First-principles data

With GGA-PBE, we obtain for Sr5HgGe2 in I4/mcm a lowest plasma frequency ωp along any direction of 1.27 eV, a ħω_p (largest principal component) of 1.41 eV, a Fermi velocity (RMS average) of 1.73 10⁵ m/s, a ρ0λ of 50.8 10⁻¹⁶ Ω m², a ρλ figure of merit along the optimum axis of 50.5 10⁻¹⁶ Ω m² and a resistivity–mean free path product along the least favorable axis of 51.0 10⁻¹⁶ Ω m².

Calculations on VReO6 in P1 with r2SCAN, of the electrons alone yield a refractive index (RI) of 2.407 and a refractive index anisotropy (Δn) of 0.669.

With PBEsol, Reuss's bound at 300 K, we obtain for Dy2Cu2As in P63/mmc a PBEsol Reuss bulk modulus KR at 300 K of 86 GPa.

Calculations on Mg2Zn3Si4As9 in C2 with a learned potential, quasi-harmonic to first order, on a structure that the potential relaxed and DFT didn't yield an αL (directional avg., 300 K, ML potential) of 5.4 ppm/°C, an average linear CTE (300–1000 K, MLIP) of 6.1 ppm/°C, a thermodynamic Grüneisen parameter at 300 K computed with a machine-learned interatomic potential of 0.67 and a thermal pressure coefficient at 300 K from a machine-learning potential of 1.12 MPa/K.

Calculations on stannous sulfate (SnSO4) in Pnma with r²SCAN yield a high-frequency dielectric constant of 3.40.

With r2SCAN+rVV10, we obtain for RbNaO in P4/nmm a theoretical EP at the smallest direct gap of 3.25 eV.

Calculations on Li2Al5H in I4mm with r²SCAN yield a theoretical electronic band gap of 0.00 eV.

With r2SCAN+rVV10, we obtain for PrRh2IrB2 in P6222 an enthalpy of formation of -0.71 eV atom⁻¹.

With r²SCAN, we obtain for Ba3Mg4Cu11 in P-3m1 an enthalpy of formation of -0.07 eV atom⁻¹.

With PBEsol, harmonic, we obtain for LuTcB4 in Cmmm a lowest Γ-point optical phonon frequency (PBEsol, negative if imaginary) of 124 cm^-1, a GGA-PBEsol frequency of the top Gamma-point phonon excluding the LO shift of 940 cm^-1, a minimum phonon wavenumber over wave vectors that double the unit cell (DFT-PBEsol, negative when imaginary) of 106 cm^-1, a largest imaginary phonon frequency from PBEsol (shown as negative, 0 if none) of 0 cm^-1, a maximum phonon frequency (PBEsol) of 978 cm^-1 and a mean vibrational frequency calculated with the PBEsol functional of 472 cm^-1.

With r²SCAN, we obtain for Ti3OsIr2Ga3 in P-62m an enthalpy of formation of -0.73 eV atom⁻¹.

With r²SCAN, we obtain for Tl3NbO4 in Imm2 a theoretical density of 7.46 g/cm^3, an E_hull (compound itself excluded from the hull) of 12 meV/atom and a crystal binding energy relative to isolated atoms of 4.72 eV atom⁻¹.

Calculations on BaIn2Te4 in Cccm with r2SCAN, of the electrons alone, at long wavelengths yield a refractive index anisotropy (Δn) of 0.428 and a refractive index (RI) of 2.734.

With r²SCAN, we obtain for Pr4Sc3Rh5O18 in P21/c (remark: 4f levels left out) a theoretical electronic band gap of 1.06 eV.

With r2SCAN+rVV10, we obtain for Ba5Au4Te3 in P-3m1 a transparency bandwidth above the lowest plasmon energy of 0.00 eV, a hyperbolic bandwidth of 0.38 eV, a C* of 10, a L* of 62, an a* (redness/greenness) of -1 and a b* value of 10.

With DD-r2SCANH with spin-orbit coupling, we obtain for BiGaO3 in Pc a theoretical electronic band gap of 3.90 eV.